{"formula": "gaseous TiCp", "case": "name: (cyclopentadienyl)titanium", "xc": "binary-encounter-Bethe (BEB) theory on Hartree-Fock orbitals with an ωB97M-V threshold", "remark": "not checked against measurements; Hartree-Fock's electronic state may differ from DFT's; a ground state's spin is unsure", "σ_max (total electron-impact ionization) [Å²]": 15.2, "electron impact energy at maximum σ_ion [eV]": 66}
{"formula": "neutral B atom interacting with a neutral Zn atom in vacuum", "case": "b = 0 trajectory on the lowest electronic state found, as a function of relative translational energy", "xc": "scalar-relativistic CCSD(T)", "remark": "not checked against measurements", "distance of closest approach at 1 eV [Å]": 1.700, "distance of closest approach at 3 eV [Å]": 1.512, "distance of closest approach at 10 eV [Å]": 1.232, "distance of closest approach at 30 eV [Å]": 0.966, "distance of closest approach at 100 eV [Å]": 0.705, "distance of closest approach at 300 eV [Å]": 0.517}
{"formula": "an antiparallel bilayer of SnS2 in AbC AcB stacking", "case": "sites lettered from the bottom, anions in capitals, in an applied vertical field D/ε0, positive upward, atoms held fixed, steps are vacuum above minus below, without the applied field's own drop", "xc": "rev-vdW-DF2", "remark": "not checked against measurements", "dipole potential step at E_ext = 2 V/nm [mV]": 1987.5}
{"formula": "WSi2", "sg": "I4/mmm", "case": "C11b type", "xc": "DFT (r2SCAN)", "Bader charge of Si (on the site beside 5 Si and 5 W) [e]": -0.03, "Bader charge of W (on the site beside 10 Si) [e]": 0.06}
{"formula": "O2* → 2 O* on the Si-terminated (112) surface of tetragonal MoSi2 with 12.1 preadsorbed O atoms per nm²", "case": "surface cell area 1.24 nm²", "xc": "RPBE//rev-vdW-DF2", "remark": "the surface itself rearranges; the layer rearranges into a higher form than its reference, and a lower one may exist; the layer has a lower arrangement that the search missed; may include a further rebuilding of the surface; the path may rise further; only an estimate, as no saddle converged", "reverse barrier height, Eb,rev, from products at infinite separation on the surface [eV]": 4.02}
{"formula": "the reaction N(CH3)2* → CH3NCH2* + H* on Al-terminated RuAl(100)", "xc": "harmonic transition-state theory on RPBE//rev-vdW-DF2", "decadic logarithm of the forward rate coefficient in s⁻¹ at 200 °C": 2.6, "decadic logarithm of the forward rate coefficient in s⁻¹ at 300 °C": 4.5, "decadic logarithm of the forward rate coefficient in s⁻¹ at 400 °C": 5.9, "log₁₀(k_−1/s⁻¹), reverse step, per site with θ = 1 for each reacting adsorbate, T = 300 °C": 7.3}
{"formula": "unsupported 2-cation-layer ZrO2 (001) slab cleaved from the monoclinic P21/c phase", "case": "H2O adsorbed on both faces, 2 per 27 Å² on each", "xc": "HSE06 on r2SCAN+rVV10 geometries", "remark": "not checked against measurements; sensitive to the arrangement of H", "absolute value of the vacuum-level discontinuity across the film [eV]": 0.00, "IP − IP_bare (each from the bulk valence band edge and averaged over both faces) [eV]": -0.85}
{"formula": "As in place of one Co atom 0.2 Å below the Al/Co-terminated CoAl(110) surface", "case": "As relaxes off the site", "xc": "BEEF-vdW on rescaled rev-vdW-DF2 geometries", "remark": "the same calculation in rev-vdW-DF2 missed its lab check on pure metals", "formation energy of substitutional As on the Co site relative to AsH3(g) − 3/2 H2(g) and ferromagnetic Co(s) [eV]": -0.78, "energy of the impurity at this site relative to the same kind of site 4.1 Å deep (negative means more stable here) [eV]": -3.14}
{"formula": "[Sn(OH)(H2O)5]³⁺ dissolved in water", "case": "octahedral, S = 0", "xc": "ωB97M-V/SMD//B3LYP-D4 with no outer waters", "E(HOMO) [eV]": -12.259, "orbital energy of the possibly diffuse LUMO [eV]": -0.779, "continuum solvation free energy ΔG_solv [kJ mol⁻¹]": -2026.6, "dipole moment about the center of mass [D]": 7.73}
{"formula": "a-Ta2O5 with an OH site density of 4.7 sites/nm²", "case": "reaction MoOCl4 → MoOCl3* + Cl* (with one of the surface's O pulled off it and onto the Mo), 1.27 nm² supercell", "xc": "ωB97M-V//r2SCAN+rVV10", "remark": "not checked against measurements; one patch of a glass that a learned potential made; other bonds change too; the slab has a lower form", "reaction energy to the adsorbed products, relative to the separated reactants [eV]": -2.13}
{"formula": "otherwise H-covered Si(001)-2×1", "case": "band of the rock of SiH2 bonded to Ge and Si (mixed with the rock of SiH3 bonded to Si; motion of the slab's own bonds; one mode per cell) at the reacting site after the step Si2H6(g) → Si2H5* + H* (at the two atoms of one dimer (bare Si and bare Ge)), 2.4 nm² cell", "xc": "r2SCAN+rVV10", "remark": "the product may have lower forms; less sure, as it couples to atoms that were held", "harm. freq. [cm-1]": 337, "harmonic frequency with H replaced by D [cm-1]": 245}
{"formula": "an isolated pair of neutral V and Tl atoms", "case": "lowest electronic state found, spin-unrestricted", "xc": "scalar-relativistic CCSD(T)", "remark": "unlike r2SCAN's", "N↑ − N↓ at 1.1 Å separation": 2, "N↑ − N↓ at 1.4 Å separation": 6, "N↑ − N↓ at 2.2 Å separation": 4, "N↑ − N↓ at 2.4 Å separation": 4}
{"formula": "reaction Ir(MeCp)(cod)* + O* → Ir(cyclo[CCH2CH2CHCHCH2CH2CH])(MeCp)* + OH* on Ir(211)", "case": "cod: 1,5-cyclooctadiene", "xc": "harmonic transition-state theory on r2SCAN+rVV10//rev-vdW-DF2", "remark": "the same calculation in rev-vdW-DF2 missed its lab check on barriers", "log10 k_fwd (s⁻¹ per site, unit coverages) at 200 °C": -2.4, "log10 k_fwd (s⁻¹ per site, unit coverages) at 300 °C": 0.1, "log10 k_fwd (s⁻¹ per site, unit coverages) at 400 °C": 1.9, "log₁₀(k_−1/s⁻¹), reverse step, per site with θ = 1 for each reacting adsorbate, T = 300 °C": -12.6}
{"formula": "amorphous InGaZnO4 with a low mass density of 5.24 g cm⁻³", "case": "In atom (bonded to 4 O at 2.03 to 2.08 Å), defect-free, melt-quenched sample 8", "xc": "r2SCAN with semicore states", "remark": "such values missed their lab check, which had only other elements; a learned potential made the glass", "QCC C_Q for In-115 [MHz]": 287}
{"formula": "beta-MoNi4", "case": "r2SCAN lattice parameters and atomic positions", "xc": "r2SCAN+SOC", "ballistic conductance per unit area across the (001) plane [×10¹⁵ S/m²]": 0.780, "ballistic conductance per unit area across the (100) plane [×10¹⁵ S/m²]": 0.639, "ballistic conductance per unit area across the (110) plane [×10¹⁵ S/m²]": 0.640, "ballistic conductance per unit area across the (101) plane [×10¹⁵ S/m²]": 0.743, "ballistic conductance per unit area across the (111) plane [×10¹⁵ S/m²]": 0.719}
{"formula": "non-crystalline In–Ga–Zn oxide with [In]:[Ga]:[Zn] = 2:1:2", "case": "In atom (bonded to 5 O; 2.62 Å from the defect) at an O vacancy holding two H (charge +2; as one H on metal and a hydroxyl; the missing O was bonded to 1 In, 1 Ga and 2 Zn; nearest metals Zn at 1.8 Å, Zn at 2.0 Å, Ga at 2.2 Å, In at 2.9 Å and Zn at 3.3 Å)", "xc": "DFT (r2SCAN)", "remark": "such values missed their lab check, which had only other elements; a learned potential made the glass; the sign means little, as η is near 1", "QCC C_Q for In-115 [MHz]": 186, "electric-field-gradient (EFG) asymmetry η": 0.99}
{"formula": "the reaction SiBr2* → SiBr* + Br* on Si-terminated NbSi2(10-12)", "xc": "harmonic transition-state theory on optB88-vdW//rev-vdW-DF2", "remark": "the same calculation in rev-vdW-DF2 missed its lab check on barriers", "decadic logarithm of the forward rate coefficient in s⁻¹ at 200 °C": 11.7, "decadic logarithm of the forward rate coefficient in s⁻¹ at 300 °C": 11.8, "decadic logarithm of the forward rate coefficient in s⁻¹ at 400 °C": 11.9, "log₁₀(k_−1/s⁻¹), reverse step, per site with θ = 1 for each reacting adsorbate, T = 300 °C": 4.1, "base-10 logarithm of the reactive sticking coefficient at 300 °C": 0.0}
{"formula": "electron ionization of gaseous GeCl3(OH) with neutral loss of GeCl3 to leave OH⁺ and 2 free electrons", "xc": "ωB97M-V//ωB97X-D3(BJ)", "remark": "not checked against measurements", "thermodynamic energy threshold E_thr at 0 K [eV]": 17.09}
{"formula": "HfO2", "sg": "Pca21", "case": "interstitial H, charge 0, spin 1/2, about C1 symmetry, nucleus: H with 1 O at 1.05 Å and 3 Hf at 2.30 to 2.54 Å, part of the defect and with the most spin", "xc": "hybrid DFT (HSE06)", "remark": "this charge is never the stable one; the electron may be partly the host's own", "weakest principal component of the ¹H hyperfine interaction [MHz]": 28.4, "¹H principal hyperfine coupling constant (intermediate in magnitude) [MHz]": 32.0, "largest-magnitude principal value of the ¹H hyperfine tensor [MHz]": 97.3}
{"formula": "monolayer WS2 sandwiched between two MoS2 monolayers in AbA BcB AbA registry", "case": "anion positions in capital letters, lowest plane first, strained to remove the lattice mismatch", "xc": "r2SCAN+rVV10", "remark": "not checked against measurements", "van der Waals gap between the facing atomic planes of layers 1 and 2 from the bottom [Å]": 3.120, "van der Waals gap between the facing atomic planes of layers 2 and 3 from the bottom [Å]": 3.120}
{"formula": "NH2/NH-terminated β-Si3N4(0001) (6.0 NH2/nm², 6.0 NH/nm²)", "case": "etch step (*N)2(*NH)Hf(NH2) + HF(g) + H2O(g) → (*N)2(*NH)HfF + H2O(g) + NH3(g) (HF replacing NH2, with H2O as the proton's relay; Hf in place of the reacting Si atom; the site also has a dative bond to *NH), 1.50 nm² surface cell", "xc": "r2SCAN+rVV10", "remark": "a lower adsorbed state, with the proton already passed, may exist", "ΔZPE for co-adsorption of both molecules prior to reaction [eV]": 0.16}
{"formula": "aqueous conversion of [Ge(C2H5O2)(OH)3] (tetrahedral, singlet, ligand bound by 1 alcohol O, protonated at alcohol O) to [Ge(C2H5O2)(OH)3(H2O)] (trigonal bipyramidal, singlet, ligand bound by 1 alcohol O, protonated at alcohol O)", "case": "balanced by liquid water; ligand, in any protonation state: ethylene glycol", "xc": "ωB97M-V/SMD//B3LYP-D4 with 12 explicit outer waters and a learned potential's vibrations", "remark": "not checked against measurements; unsure by about 10 kJ/mol", "standard Gibbs free energy change at 25 °C [kJ mol⁻¹]": 11.0}
{"formula": "gas-phase silylation reaction BCl3 + SiHCl3 → BCl2SiCl3 + HCl", "xc": "r2SCAN-D4//ωB97X-D3(BJ)", "remark": "not checked against measurements", "enthalpy of the singlet transition state relative to the separated reactants at 298 K [kJ mol⁻¹]": 169.4}
{"formula": "elementary step cyclo[CCHCH(O)CHCHCH]* + O* -> cyclo[CCH(O)CHCCHCH]* + OH* on the W(110) surface", "xc": "harmonic transition-state theory on optB88-vdW//rev-vdW-DF2", "remark": "the same calculation in rev-vdW-DF2 missed its lab check on barriers", "log10 k_fwd (s⁻¹ per site, unit coverages) at 200 °C": -7.8, "log10 k_fwd (s⁻¹ per site, unit coverages) at 300 °C": -4.1, "log10 k_fwd (s⁻¹ per site, unit coverages) at 400 °C": -1.6, "log₁₀(k_−1/s⁻¹), reverse step, per site with θ = 1 for each reacting adsorbate, T = 300 °C": 8.8}
{"formula": "the gas-phase dissociation ZnMe(Me-amd)⁺ → ZnMe⁺ + Me-amd", "case": "Me-amd: N,N'-dimethylacetamidinato", "xc": "ωB97M-V//ωB97X-D3(BJ)", "remark": "not checked against measurements", "reaction energy for dissociation at 0 K [eV]": 3.59}
{"formula": "polar orthorhombic (Pca21) Hf0.5Zr0.5O2 with S on 3.12% of the anion sites", "case": "zero pressure, single Hf16Zr16O62S2 SQS realization, uniform (no nucleation or domain walls) switching via Pbcm with through-plane O displacement past the cations", "xc": "r2SCAN+rVV10", "remark": "this method missed its lab check; real films switch at far lower fields", "intrinsic coercive field from the maximum slope of the switching path, forward [MV/cm]": 12.2, "Ec,int from the path's maximum slope, backward direction [MV/cm]": 12.1}
{"formula": "gas-phase reaction Ta(NEt)(NEtMe)3 → Ta(NEt)(NEtMe)2 + NEtMe", "xc": "a collision-limit estimate on ωB97M(2)//PBE0-D3(BJ)", "remark": "not checked against measurements", "log10 of the upper limit to the high-pressure-limit rate constant (s⁻¹) at 200 °C": -21.8, "log10 of the upper limit to the high-pressure-limit rate constant (s⁻¹) at 300 °C": -14.4, "log10 of the upper limit to the high-pressure-limit rate constant (s⁻¹) at 400 °C": -9.1}
{"formula": "Si3N4 on Si(001)", "case": "Si atom (bonded to 3 N at 1.66 to 1.78 Å; 1.8 Å from the defect's centre; 1.7 Å into the amorphous Si3N4 from the interface) at an N vacancy (charge 0; spin moment 1 μB; 3.3 Å into the amorphous Si3N4 from the interface) in a stack", "xc": "hybrid DFT (HSE06)", "remark": "one small model of the interface", "IAO partial charge on Si in the ground state [e]": 1.10}
{"formula": "Hf3Ni7", "sg": "P-1", "case": "relaxed using the r2SCAN functional, a the shortest axis and c the longest", "xc": "r2SCAN + Boltzmann transport with a constant relaxation time", "remark": "this method missed its lab check on Hall coefficients for a constant mean free path", "low-field ordinary Hall constant at 295 K, averaged over field directions (positive if hole-like) [×10⁻¹⁰ m³/C]": 3.95}
{"formula": "Si–N bond cleavage in the silicon oxynitride cluster model Si(OSiH3)2(NH2)-NHSiH3 by OH⁻ in aqueous solution", "case": "3 extra explicit H2O, [etchant] = 1 M, associative pathway", "xc": "ωB97M-V/SMD//B3LYP-D4", "remark": "this method missed its lab check; probably overstates the barrier, as another protonated group would leave first; ωB97M-V's Si-N barriers are far below those from measured etch rates", "effective activation Gibbs energy at 25 °C (maximum rise above the lowest preceding minimum, reactants and off-path minima included) [kJ mol⁻¹]": 56.3, "log10 of the Eyring rate constant per bond (s⁻¹) at 25 °C and 1 M etchant": 2.9}
{"formula": "rutile SnO2", "sg": "P42/mnm", "case": "H_i–V_Sn pair, charge -3, C1 but nearly Cs symmetry, local vibrational mode: the 3rd highest of 3 found about its light atoms, mostly of atoms other than the defect's H, in a phonon gap", "xc": "DFT (r2SCAN)", "remark": "its lab check passed, but had no case like this; further local modes may be missing", "harm. freq. [cm-1]": 419, "harmonic frequency with the defect's H replaced by D [cm-1]": 413}
{"formula": "Ru", "sg": "P63/mmc", "case": "sheared along [11-2-3] on (11-22), cell otherwise free to relax", "xc": "DFT (r2SCAN)", "minimum Ru–Ru distance at maximum stress among atoms that are neighbors in the unstrained crystal [Å]": 2.55, "d_max(Ru–Ru) at peak stress over the neighbour pairs of the undeformed lattice [Å]": 3.01}